First-principles data

- K9Ba9Sb8Te in R3m, far pair: PBEsol interaction energy of the pair (negative for attraction) 0.146 eV
- orthorhombic Sr₂TaNb₄CO₈ in Fmm2, orthorhombic, middle pair: MACE-MPA-0 (machine-learned potential) interaction energy of the pair (negative for attraction) 0.196 eV
- orthorhombic Ca₂Sc₂AlZn₇ in Cmm2, orthorhombic, close pair: HISS (remark: doubtful: it includes the strain energy of another functional's geometry) interaction energy of the pair (negative for attraction) -0.036 eV
- monoclinic Mn₇VB₈ in Cc, monoclinic, far pair: SOGGA (remark: doubtful: it includes the strain energy of another functional's geometry) interaction energy of the pair (negative for attraction) 0.096 eV